DFT results

## silanol-terminated SiO$_{2}$ (α-cristobalite, (101) face) with 4.9 single ≡Si–OH sites per nm², N atom (in C16H41HfN4; bonded to 2 C and Hf; N-C 1.45 to 1.46 Å, N-Hf 2.03 Å; one of 2 alike) of reacted Hf(NEt2)4 (turned into C16H41HfN4 (with H from the slab, on O)), θ = 0.61 nm⁻²
PBEsol ΔSCF on r2SCAN+rVV10 geometries results
remark: its lab check passed, but had no case like this; other products may be lower
N 1s XPS peak position on a binding-energy scale zeroed at the adsorbate-free surface's vacuum level and calibrated with one measured line: 402.54 eV

## β-Si3N4(0001) with 6.0 NH2 and 6.0 NH per nm², N atom (in F4H3MoN2; bonded to 2 H and N; donating an H bond to F) of the adsorbed product of the step N-MoF5* + N2H4 → N-MoF4(NHNH2)* + HF (earlier: MoF6 binds at N-H and loses F as HF), coverage 0.67 per nm²
PBEsol ΔSCF on r2SCAN+rVV10 geometries results
remark: its lab check passed, but had no case like this; the product may have lower forms
N 1s XPS peak position on a binding-energy scale zeroed at the adsorbate-free surface's vacuum level and calibrated with one measured line: 403.63 eV
N 1s binding energy shift relative to the substrate peak: 3.08 eV